Simulation summary

crystal & symmetry & system & method & remark & net magnetic moment μ [μ_B/atom] \\
\hline
BaSrMnZn₂As₂O₂ & I4mm, #107 & ε_biax = -0.5% in the (001) plane & DFT-r2SCAN & - & 0.54 \\
LiSc$_{2}$OsO$_{6}$ & P2$_{1}$/c & +1.5% biaxial (001) strain at constant perpendicular cell length & DFT-r2SCAN & - & 0.30 \\
NpAsS & P4/nmm & +1.5% biaxial strain parallel to (001) & DFT-HSE06 & doubtful: the k-mesh, or the interpolation on it, may be too coarse & 1.25 \\
vanadium(II) selenide & Cmcm & - & AM05 & - & 0.00 \\
Nb$_{2}$VS$_{4}$Te$_{2}$ & P3m1 & - & r2SCAN+D3(BJ) & - & 0.13 \\
Rb$_{3}$OsO$_{4}$ & I4/mmm & - & SCAN+rVV10 & - & 0.12 \\
MnFeAl & I4mm & - & DFT-PBEsol & - & 0.06 \\
Co$_{2}$NiGeSi$_{2}$ & P4/mmm & - & MS0 & - & 0.25 \\
Mn$_{5}$Co$_{6}$Zn & Cmmm & - & BEEF-vdW & - & 1.60 \\
Mn$_{2}$CoSi & I4/mmm & - & MGGAC & doubtful & 0.75 \\
CaVIrGe$_{2}$ & I$\bar{4}$m2 & - & DFT-HSE06 & - & 0.33 \\
RhCo$_{6}$Al & P$\bar{6}$m2 & - & vdW-DF2 & - & 1.14 \\